With optB86b-vdW, we obtain for CdZn3SeS2Te [Cm] (remark: doubtful: the gap is so narrow that the bands may be inverted) an effective mass of electrons of 0.09 m_0.

Calculations on Cs$_2$LiAgThO$_4$ [Cm, no. 8] with LDA yield an effective mass of electrons of 0.66 m_0.

Calculations on cubic perovskite SnHfO$_3$ with r2SCAN yield an effective mass of electrons of 0.26 m_0.

Calculations on Cs$_2$NaLuI$_6$ [Fm$\bar{3}$m, no. 225] with r2SCAN (remark: doubtful) yield an effective mass of electrons of 0.94 m_0.

Calculations on K$_2$Li$_2$SeTe [P4mm, no. 99] with mBJ yield an effective mass of electrons of 0.38 m_0.

Calculations on LiNaSO4 [I-4] with PBEsol+D3 yield an effective mass of electrons of 0.59 m_0.

With PBEsol, we obtain for Cs2CaBr2I2 [I4/mmm] an effective mass of electrons of 0.43 m_0.

With r2SCAN+D3(BJ), we obtain for BaN$_6$ [Fddd, no. 70] an effective mass of electrons of 0.82 m_0.

With PBEsol, we obtain for KLaSe$_2$ [P$\bar{3}$m1, no. 164] an effective mass of electrons of 0.79 m_0.

Calculations on MgZnCd$_2$Te$_2$Se$_2$ [Cm, no. 8] with r2SCAN yield an effective mass of electrons of 0.13 m_0.

With PBEsol, we obtain for Mg2Zn3Se4Te [R3m] an effective mass of electrons of 0.11 m_0.

Calculations on Na$_2$ZnGeTe$_4$ [I$\bar{4}$, no. 82] with r2SCAN yield an effective mass of electrons of 1.10 m_0.